Compound & System & Functional & Remark & Result \\
\hline
Cl-passivated Si(110) & neutral Pb atom on Si's site, 1.25 nm² supercell & r2SCAN+rVV10 & includes the strain of a crowded layer & bond-averaged d(Pb–host) for Pb in the surface atomic layer 2.60 Å; avg. Pb-host bond length (Pb in atomic layer 2) 2.59 Å; d$_{mean}$ of the Pb–host bonds, Pb in the 3rd atomic layer 2.58 Å; average Pb–host bond length in the fourth layer 2.58 Å; average Pb–host bond length for Pb in the sixth atomic layer 2.58 Å \\
otherwise bare Si(001)-2×1 surface with a full top layer of As atoms & neutral Pb atom on Si's site, 2.36 nm² supercell & r2SCAN+rVV10 & - & avg. Pb-host bond length (Pb in atomic layer 2) 2.68 Å; mean Pb–host bond length in the third atomic layer (between the dimer rows) 2.62 Å; mean lead–host bond length in the fourth atomic layer between the dimer rows 2.61 Å; mean bond length of Pb to its host neighbors in the fourth layer below a dimer row 2.54 Å; average Pb–host bond length for Pb in the sixth atomic layer 2.57 Å; mean Pb–host bond length at a layer-9 site 2.57 Å \\